Relaxed structures from a DFT study of Nb on Si's site at the Si core of the 30° Shockley partial in SiC (F-43m)

They can include metastable forms and reference structures, such as a clean host or a free molecule. Learned potentials proposed many of the starting structures, and made any amorphous part.

The defect in the dipole's cell (C288NbSi287, charge +1), relaxed in r2SCAN:
576
Lattice="16.4965 -15.1155 0.7512 15.6266 15.1155 -0.6638 0 0 12.3218" pbc="T T T"
C 9.608 7.226 -0.279
Si 20.34 5.347 -0.166
C 20.322 7.225 -0.171
Si 11.409 7.839 -0.192
Si 22.091 7.861 -0.226
C 11.429 9.741 -0.173
C 16.853 2.196 -0.057
Si 13.272 2.822 -0.094
Si 18.615 2.83 -0.082
C 13.224 4.708 -0.145
C 18.573 4.713 -0.124
Si 15.005 5.334 -0.123
C 14.988 7.222 -0.133
Si 16.77 7.849 -0.128
C 16.774 9.736 -0.102
Si 13.23 10.366 -0.107
Si 18.552 10.361 -0.121
C 18.573 12.247 -0.068
Si 11.667 0.299 0.038
C 13.28 12.264 -0.03
Si 15.086 12.9 -0.014
C 9.974 -0.363 0.114
Si 9.988 -2.252 0.229
Si 20.611 -2.189 0.164
C 24.16 -2.81 0.268
Si 8.253 -4.814 0.368
Si 24.276 -4.724 0.365
C 8.273 -2.994 0.361
C 6.463 -5.391 0.455
Si 4.71 -2.234 0.549
Nb 26.096 -2.151 0.656
C 4.738 -0.337 0.66
Si 3.053 0.319 0.747
C 31.69 -0.32 0.85
Si 29.944 0.327 0.906
C 3.239 2.211 0.916
C 26.345 -0.168 1.017
Si 5.06 2.819 0.975
Si 26.527 2.905 1.149
C 5.098 4.713 1.057
C 26.546 4.771 1.175
Si 6.904 5.315 1.187
Si 8.707 7.864 1.233
C 7.37 -0.502 1.26
C 8.785 2.145 1.315
C 24.748 2.366 1.263
C 10.526 4.7 1.325
Si 22.993 5.392 1.289
C 22.983 7.257 1.298
Si 10.566 2.807 1.381
Si 21.268 2.848 1.401
C 15.904 4.71 1.425
C 21.236 4.729 1.366
Si 12.316 5.328 1.378
Si 17.678 5.339 1.416
C 12.307 7.222 1.362
C 17.659 7.222 1.408
Si 14.096 7.848 1.404
Si 19.434 7.85 1.38
C 14.109 9.741 1.433
C 19.432 9.73 1.401
Si 15.899 10.368 1.449
C 23.088 -0.305 1.49
Si 19.595 0.321 1.547
C 14.18 2.194 1.469
C 19.515 2.204 1.463
Si 15.951 2.824 1.471
C 15.942 12.26 1.514
Si 17.73 12.895 1.5
C 12.524 -0.325 1.617
C 17.842 -0.318 1.579
Si 9.002 0.268 1.57
Si 14.278 0.309 1.579
Si 24.71 0.566 1.625
C 14.404 -12.896 1.7
Si 16.191 -12.268 1.676
C 16.232 -10.38 1.734
Si 18.018 -9.755 1.743
Si 16.215 -4.719 1.736
C 16.168 -2.834 1.685
Si 12.607 -2.21 1.705
Si 17.933 -2.203 1.679
Si 12.692 -9.73 1.784
C 12.69 -7.853 1.799
C 18.029 -7.865 1.764
Si 14.464 -7.229 1.766
Si 19.815 -7.242 1.798
C 14.443 -5.346 1.752
C 19.803 -5.349 1.776
Si 10.886 -4.733 1.817
Si 21.584 -4.72 1.823
C 10.854 -2.852 1.78
C 21.529 -2.827 1.758
Si 7.36 -2.303 1.842
Si 23.283 -2.154 1.772
C 23.414 -7.887 1.913
Si 9.135 -7.244 1.899
C 9.124 -5.378 1.911
C 25.218 -5.324 1.949
Si 5.578 -4.763 2.01
C 5.592 -2.892 2.039
Si 27.036 -4.757 2.112
Si 5.801 0.273 2.115
C 27.144 -2.852 2.27
Si 28.939 -2.204 2.289
C 2.195 -0.326 2.28
Si 0.452 0.318 2.333
C 29.041 -0.311 2.429
C 5.99 2.154 2.505
Si 27.327 0.376 2.558
C 27.389 2.254 2.669
Si 25.661 5.393 2.738
Si 7.817 2.743 2.779
Si 23.885 2.963 2.836
C 7.814 4.664 2.764
C 23.876 4.808 2.821
Si 9.607 5.316 2.837
C 9.609 7.229 2.802
C 22.163 2.227 2.943
C 13.221 4.705 2.936
Si 20.342 5.351 2.914
C 14.989 7.222 2.947
C 20.324 7.23 2.909
Si 11.407 7.844 2.89
Si 22.094 7.869 2.854
C 11.427 9.744 2.915
Si 22.214 0.339 3.045
C 11.483 2.183 2.964
C 16.856 2.197 3.022
Si 13.266 2.817 2.988
Si 18.617 2.832 2.998
C 18.575 4.715 2.955
Si 15.004 5.333 2.957
Si 16.772 7.85 2.953
C 16.78 9.739 2.978
Si 13.228 10.369 2.978
Si 18.563 10.366 2.959
C 18.605 12.258 3.011
C 15.19 -0.321 3.124
C 20.483 -0.31 3.116
Si 11.584 0.301 3.131
Si 16.941 0.312 3.106
C 13.287 12.263 3.064
Si 15.08 12.899 3.075
C 17.063 -12.902 3.205
Si 18.86 -12.274 3.215
C 13.509 -2.84 3.243
C 18.845 -2.832 3.245
Si 15.267 -2.205 3.213
C 9.79 -0.343 3.215
Si 13.541 -12.249 3.264
C 13.571 -10.366 3.309
C 18.907 -10.383 3.284
Si 20.703 -9.763 3.338
Si 15.351 -9.743 3.284
C 15.355 -7.858 3.303
Si 17.134 -7.233 3.301
C 11.784 -5.356 3.342
C 17.117 -5.346 3.286
Si 13.55 -4.721 3.293
Si 18.895 -4.72 3.301
Si 9.944 -2.219 3.314
Si 20.612 -2.193 3.262
C 10.031 -7.862 3.413
C 20.721 -7.864 3.351
Si 11.802 -7.231 3.352
Si 22.515 -7.241 3.426
C 22.522 -5.326 3.389
C 24.343 -2.741 3.384
C 6.456 -5.373 3.536
Si 8.218 -4.734 3.454
Si 24.317 -4.679 3.457
C 8.18 -2.817 3.453
Si 4.772 -2.243 3.626
C 4.951 -0.349 3.716
Si 26.192 -2.17 3.765
Si 3.153 0.304 3.81
C 31.665 -0.321 3.937
Si 29.924 0.327 4.002
Si 24.774 0.537 3.981
C 3.263 2.199 3.99
Si 5.075 2.81 4.048
C 26.424 -0.306 4.065
C 5.105 4.709 4.13
Si 26.539 2.919 4.239
C 24.783 2.35 4.349
C 26.55 4.78 4.26
Si 6.907 5.316 4.263
Si 8.708 7.87 4.315
C 8.751 2.126 4.415
C 10.518 4.692 4.407
C 21.234 4.731 4.447
Si 22.99 5.396 4.379
C 12.305 7.219 4.442
C 22.982 7.26 4.379
C 14.183 2.193 4.547
C 19.511 2.206 4.544
Si 10.552 2.793 4.469
Si 15.952 2.824 4.549
Si 21.264 2.851 4.486
C 15.905 4.709 4.504
Si 12.312 5.324 4.459
Si 17.678 5.338 4.495
C 17.659 7.221 4.488
Si 14.096 7.846 4.484
Si 19.433 7.848 4.461
C 14.111 9.738 4.513
C 19.43 9.727 4.485
Si 15.9 10.367 4.529
C 23.196 -0.27 4.595
Si 14.281 0.308 4.641
Si 19.583 0.322 4.638
C 15.947 12.258 4.592
Si 17.733 12.895 4.573
C 12.531 -0.328 4.664
C 17.834 -0.318 4.664
C 14.401 -12.896 4.783
Si 16.187 -12.266 4.758
C 16.231 -10.377 4.815
Si 18.018 -9.749 4.824
C 18.032 -7.859 4.844
Si 14.465 -7.227 4.849
C 14.444 -5.345 4.835
Si 16.216 -4.718 4.818
C 10.854 -2.858 4.835
C 16.167 -2.834 4.768
C 21.574 -2.808 4.831
Si 12.607 -2.212 4.771
Si 17.932 -2.202 4.762
Si 8.928 0.261 4.821
Si 12.695 -9.727 4.867
C 12.691 -7.85 4.883
Si 19.82 -7.235 4.878
C 19.814 -5.34 4.856
Si 10.887 -4.736 4.884
Si 21.601 -4.705 4.902
Si 23.36 -2.137 4.858
C 23.416 -7.885 4.992
Si 9.135 -7.246 4.961
C 9.125 -5.382 4.957
C 25.22 -5.327 5.035
Si 5.575 -4.768 5.103
Si 7.338 -2.297 5.104
Si 27.027 -4.731 5.197
C 5.579 -2.901 5.152
C 27.07 -2.835 5.295
C 2.208 -0.323 5.325
Si 28.891 -2.207 5.361
Si 0.459 0.318 5.39
Si 5.723 0.291 5.369
C 29.012 -0.312 5.527
Si 27.26 0.345 5.624
C 5.957 2.178 5.604
C 7.341 -0.49 5.682
C 27.38 2.234 5.743
C 7.808 4.672 5.845
Si 25.654 5.395 5.819
Si 7.798 2.758 5.87
Si 23.892 2.913 5.902
C 23.88 4.781 5.895
Si 9.605 5.319 5.918
C 9.609 7.229 5.882
Si 22.091 7.862 5.936
C 11.499 2.184 6.042
C 22.16 2.227 6.017
C 13.225 4.707 6.015
C 18.572 4.714 6.036
Si 15.005 5.334 6.037
Si 20.339 5.348 5.996
C 14.989 7.221 6.027
C 20.322 7.225 5.99
Si 11.407 7.847 5.968
Si 16.77 7.848 6.033
C 11.427 9.745 5.988
Si 18.553 10.361 6.04
Si 22.252 0.348 6.103
C 16.852 2.197 6.103
Si 13.272 2.822 6.066
Si 18.614 2.831 6.079
C 16.775 9.734 6.059
Si 13.225 10.367 6.054
C 18.575 12.246 6.094
C 13.275 12.26 6.13
Si 15.077 12.898 6.148
C 15.172 -0.32 6.207
C 20.501 -0.303 6.177
Si 11.667 0.299 6.199
Si 16.931 0.312 6.187
C 17.066 -12.903 6.28
Si 13.532 -12.26 6.345
Si 18.864 -12.275 6.29
C 13.497 -2.836 6.324
C 18.854 -2.83 6.32
Si 15.259 -2.205 6.293
Si 20.626 -2.187 6.329
C 9.974 -0.363 6.274
C 13.568 -10.373 6.39
C 18.908 -10.384 6.359
Si 20.705 -9.768 6.414
Si 15.348 -9.746 6.365
C 15.355 -7.86 6.383
C 20.722 -7.868 6.431
Si 11.796 -7.228 6.433
Si 17.135 -7.233 6.382
C 11.775 -5.35 6.424
C 17.12 -5.346 6.365
Si 13.544 -4.719 6.374
Si 18.899 -4.718 6.379
Si 9.988 -2.253 6.39
C 10.022 -7.85 6.495
Si 22.515 -7.243 6.506
C 22.519 -5.332 6.471
Si 8.253 -4.815 6.529
Si 24.312 -4.684 6.538
C 8.274 -2.995 6.522
C 24.322 -2.759 6.479
C 6.463 -5.391 6.617
Si 4.711 -2.234 6.711
Si 26.148 -2.173 6.814
C 4.739 -0.337 6.821
Si 3.054 0.319 6.908
C 31.687 -0.321 7.01
C 26.306 -0.288 7.127
Si 29.936 0.32 7.065
C 3.239 2.211 7.077
Si 5.06 2.82 7.136
C 5.098 4.713 7.218
Si 26.523 2.898 7.307
C 26.544 4.767 7.336
Si 6.904 5.316 7.347
C 7.37 -0.503 7.421
C 24.752 2.347 7.423
Si 8.707 7.867 7.395
C 8.785 2.145 7.476
Si 10.566 2.807 7.542
C 10.526 4.699 7.484
C 21.235 4.729 7.527
Si 12.316 5.327 7.537
Si 22.992 5.391 7.452
C 12.308 7.218 7.519
C 22.982 7.256 7.459
Si 19.433 7.85 7.542
C 23.087 -0.307 7.648
C 14.18 2.194 7.63
C 19.514 2.205 7.624
Si 15.95 2.824 7.632
Si 21.267 2.848 7.562
C 15.904 4.709 7.586
Si 17.677 5.338 7.577
C 17.659 7.222 7.569
Si 14.096 7.846 7.564
C 14.11 9.739 7.592
C 19.432 9.73 7.562
Si 15.898 10.366 7.609
C 17.84 -0.318 7.739
Si 9.001 0.268 7.73
Si 14.277 0.308 7.74
Si 19.593 0.322 7.706
C 15.941 12.258 7.672
Si 17.729 12.894 7.66
Si 16.189 -12.27 7.837
C 16.166 -2.835 7.843
Si 17.932 -2.203 7.835
C 12.523 -0.325 7.778
Si 24.727 0.53 7.756
C 14.404 -12.901 7.861
C 16.231 -10.381 7.894
Si 18.018 -9.755 7.904
Si 12.69 -9.734 7.945
C 18.03 -7.864 7.925
Si 14.463 -7.23 7.927
C 14.443 -5.347 7.912
C 19.807 -5.347 7.937
Si 16.215 -4.719 7.896
C 10.853 -2.852 7.942
C 21.549 -2.823 7.912
Si 12.607 -2.21 7.865
Si 23.323 -2.158 7.925
C 12.689 -7.855 7.96
Si 19.817 -7.24 7.958
Si 10.886 -4.733 7.978
Si 21.591 -4.714 7.98
Si 7.36 -2.304 8.003
C 23.415 -7.887 8.075
Si 9.134 -7.244 8.061
C 9.123 -5.378 8.072
C 25.219 -5.333 8.115
Si 5.577 -4.763 8.172
C 5.592 -2.892 8.2
Si 27.026 -4.737 8.264
C 27.068 -2.84 8.341
Si 5.801 0.273 8.277
Si 28.891 -2.217 8.426
C 2.194 -0.326 8.441
Si 0.45 0.317 8.491
C 29.032 -0.323 8.584
Si 27.299 0.324 8.674
C 5.99 2.153 8.666
C 27.377 2.222 8.817
Si 7.817 2.741 8.94
C 7.813 4.662 8.924
Si 25.659 5.389 8.897
Si 23.887 2.95 8.99
C 23.876 4.8 8.98
Si 9.606 5.313 8.997
C 9.608 7.222 8.962
Si 11.408 7.836 9.043
Si 22.094 7.869 9.015
C 11.482 2.183 9.125
C 22.161 2.225 9.102
Si 13.266 2.816 9.149
C 13.22 4.704 9.096
C 18.574 4.715 9.116
Si 15.003 5.333 9.118
Si 20.341 5.35 9.075
C 14.989 7.222 9.108
C 20.324 7.23 9.07
Si 16.771 7.849 9.114
C 11.428 9.73 9.059
C 16.78 9.739 9.139
Si 13.224 10.363 9.133
Si 18.562 10.366 9.12
Si 22.212 0.335 9.194
C 16.855 2.197 9.183
Si 18.616 2.832 9.159
C 13.273 12.259 9.206
C 18.605 12.258 9.171
Si 15.074 12.897 9.225
C 15.189 -0.321 9.285
C 20.478 -0.311 9.272
Si 11.583 0.301 9.292
Si 16.941 0.312 9.266
C 17.062 -12.904 9.366
Si 13.531 -12.263 9.419
Si 18.859 -12.275 9.375
C 18.905 -10.384 9.445
Si 15.346 -9.748 9.444
C 17.114 -5.349 9.445
C 13.508 -2.841 9.404
C 18.838 -2.835 9.398
Si 15.267 -2.206 9.373
Si 20.603 -2.196 9.404
C 9.79 -0.343 9.376
C 13.566 -10.376 9.469
Si 20.701 -9.765 9.498
C 15.352 -7.862 9.463
C 20.719 -7.867 9.513
Si 11.801 -7.233 9.513
Si 17.132 -7.236 9.461
C 11.784 -5.357 9.503
Si 13.549 -4.723 9.454
Si 18.891 -4.722 9.457
Si 9.943 -2.219 9.475
C 10.03 -7.864 9.574
Si 22.512 -7.245 9.586
C 22.516 -5.332 9.551
Si 8.217 -4.734 9.616
Si 24.309 -4.686 9.612
C 8.18 -2.817 9.615
C 24.318 -2.753 9.554
C 6.456 -5.373 9.697
Si 4.772 -2.243 9.786
Si 26.163 -2.192 9.858
C 4.95 -0.349 9.877
Si 3.151 0.303 9.97
C 31.662 -0.323 10.094
Si 29.921 0.323 10.147
Si 24.766 0.525 10.121
C 26.414 -0.328 10.232
C 3.262 2.197 10.15
Si 5.074 2.807 10.208
C 5.103 4.706 10.29
Si 26.533 2.909 10.385
C 26.549 4.773 10.417
Si 6.905 5.311 10.423
C 24.779 2.339 10.509
Si 22.99 5.394 10.537
C 22.982 7.258 10.539
Si 8.704 7.857 10.473
C 8.751 2.126 10.576
Si 10.552 2.792 10.63
Si 21.264 2.849 10.644
C 10.518 4.69 10.568
C 21.233 4.729 10.607
Si 12.312 5.322 10.62
C 12.304 7.217 10.601
C 17.658 7.221 10.649
Si 14.095 7.845 10.645
Si 19.433 7.848 10.622
C 19.429 9.727 10.646
C 14.182 2.193 10.708
C 19.511 2.204 10.705
Si 15.952 2.824 10.711
C 15.904 4.709 10.666
Si 17.678 5.338 10.657
C 14.109 9.739 10.672
Si 15.899 10.367 10.688
C 15.942 12.259 10.747
Si 17.731 12.895 10.731
C 12.531 -0.328 10.825
C 17.834 -0.319 10.825
C 23.183 -0.278 10.75
Si 14.282 0.308 10.802
Si 19.583 0.32 10.796
C 14.398 -12.9 10.94
Si 16.185 -12.268 10.917
C 16.165 -2.835 10.928
Si 12.607 -2.213 10.932
Si 17.929 -2.204 10.919
C 16.228 -10.38 10.975
Si 18.015 -9.753 10.984
Si 12.693 -9.731 11.025
C 12.69 -7.854 11.043
C 18.027 -7.863 11.005
Si 14.463 -7.23 11.009
Si 19.814 -7.241 11.038
C 14.442 -5.347 10.996
C 19.803 -5.347 11.016
Si 10.887 -4.737 11.045
Si 16.214 -4.72 10.978
C 10.855 -2.858 10.996
C 21.53 -2.817 10.975
Si 23.292 -2.149 10.982
Si 8.928 0.26 10.983
Si 9.134 -7.247 11.122
C 9.125 -5.382 11.118
Si 21.584 -4.714 11.056
C 23.412 -7.892 11.153
C 25.214 -5.34 11.194
Si 5.574 -4.768 11.264
Si 27.031 -4.779 11.338
C 5.579 -2.901 11.313
Si 7.338 -2.296 11.264
C 27.111 -2.887 11.367
Si 28.919 -2.206 11.51
C 2.206 -0.324 11.485
Si 0.458 0.317 11.548
Si 5.723 0.29 11.529
C 29.02 -0.313 11.684
C 7.341 -0.49 11.844
Si 27.286 0.363 11.755
C 5.957 2.177 11.765
C 27.382 2.243 11.897
Si 7.798 2.756 12.031
C 7.807 4.671 12.006
Si 25.655 5.393 11.977
Si 23.891 2.914 12.057
C 23.879 4.782 12.054
Si 9.605 5.316 12.079
C 11.499 2.184 12.203
C 22.16 2.226 12.177
C 20.5 -0.306 12.34
Si 16.932 0.311 12.349
Si 22.249 0.348 12.259
C 17.064 -12.904 12.44
Si 18.863 -12.277 12.45
C 15.173 -0.32 12.369
Si 13.537 -12.256 12.502
C 18.905 -10.387 12.52
Si 15.348 -9.746 12.526
C 15.354 -7.861 12.544
Si 17.133 -7.235 12.542
C 17.117 -5.348 12.526
Si 13.544 -4.719 12.535
Si 18.894 -4.721 12.54
C 13.498 -2.836 12.486
C 18.845 -2.833 12.482
Si 15.26 -2.205 12.455
C 13.568 -10.372 12.55
Si 20.701 -9.773 12.574
C 20.714 -7.877 12.591
Si 11.797 -7.228 12.594
C 22.494 -5.355 12.63
C 11.775 -5.35 12.584
C 10.022 -7.851 12.655
Si 22.504 -7.259 12.666
